Sr2NiNbO6 (Fm-3m) was studied in PBE+U, where its net magnetic moment equals 0.1 μB/atom.

As measured, BiFeO3 (perovskite) has a saturation moment per atom of 0.01 μB (in a saturating field, 5 K, weak ferromagnetism of canted antiferromagnet, epitaxial film, SQUID magnetometry). Within PBEsol, R-phase BiFeO3 (+1.2% biaxial strain in the (0001) plane) is found to have a net magnetic moment of 0.0 μB/atom.

CsRbMnCl4 (I4mm) (spins ferromagnetic) was studied in PBE, where its net magnetic moment equals 0.7 μB/atom.

TiVO4 (Cmmm) (-1.2% biaxial strain in the (100) plane) was studied in PBEsol, where its net magnetic moment equals 0.2 μB/atom.